Within TASK, ZrS<sub>2</sub> [No. 164] (-1.5% biaxial strain in the (0001) plane) is found to have a harmonic average of the effective mass of holes over crystal directions of 0.669 m0.
Cd<sub>3</sub>Zn<sub>3</sub>SSe<sub>5</sub> [No. 156] was studied in PBE (remark: doubtful: it includes the strain energy of another functional's geometry), where its E<sub>f</sub> equals -0.6 eV atom⁻¹.
K3Au3Sb2 [R-3m] (+1.5% uniaxial strain along [0001]) was studied in PBE, where its calculated lowest direct bandgap equals 1.158 eV.
Within PBEsol, AlB2-type NbB<sub>2</sub> (+2.4% biaxial strain in the (0001) plane, other dimensions held) (remark: without LO-TO splitting) is found to have a top zone-centre optical mode of 714 cm^-1.